DFT results

With PBEsol, we obtain for the Pt2Pd5(001) surface in C2/m (12.2 Å film) a work function of 4.95 eV.

Calculations on the La2Pd6Al(10-11) surface in R-3m (9.6 Å film) with r2SCAN yield a work function of 3.72 eV.

With PBEsol, we obtain for the MoIr2Al(110) surface in P4/mmm (8.0 Å film) a work function of 4.86 eV.

Calculations on the UAl4(100) surface in Imma (4.3 Å film) with PBEsol (remark: not the ground state) yield a work function of 3.77 eV.

With LDA, we obtain for a (010) film of AuSn4 (about 12 Å thick, with Sb for the outermost Sn) a work function of 4.50 eV.

With PBEsol, we obtain for the (001) surface of CoTeO3 in Pnma (5.3 Å film) (remark: not the ground state; doubtful) a work function of 3.57 eV.

With PBEsol, we obtain for the (001) surface of α-Sr2CrO4 in I4/mmm (18.8 Å film) a work function of 2.53 eV.

With r2SCAN, we obtain for the AgIn(100) surface in P21/m (6.5 Å film) a work function of 4.02 eV.

With rVV10, we obtain for a 2D sheet of NbSn2PtS8 in P2/m (1 layer) (remark: doubtful) a work function of 5.83 eV.

With PBEsol, we obtain for the RuIr5(110) surface in P4/mmm (7.6 Å film) a work function of 5.56 eV.

Calculations on the Sc3Ir2Ga4(001) surface in C2/m (13.9 Å film) with PBEsol yield a work function of 4.19 eV.

Calculations on the LuLaO2(11-20) surface in R-3m (5.1 Å film) with r2SCAN+D4 yield a work function of 2.92 eV.

With LDA, we obtain for the CuFe2S3(010) surface in Pnma (14.4 Å film) a work function of 5.10 eV.

With HSE06, we obtain for the HfTiMoNi(110) surface in P4mm (11.2 Å film) a work function of 4.10 eV.

With HSE06, we obtain for the TaTi2SiC4(11-20) surface in P3m1 (4.9 Å film) a work function of 3.92 eV.

Calculations on the (100) surface of MnZrS3 in P21/m (13.9 Å film) with PBEsol yield a work function of 5.04 eV.